Formula; System; Theory; ω_harm (64-site cell, 1 k-point) [1/cm]
Si; B–N complex (BSi–NSi), charge 0, C3v symmetry, local vibrational mode: the 2nd highest of 2, 2-fold degenerate; PBEsol at r²SCAN's lattice; 660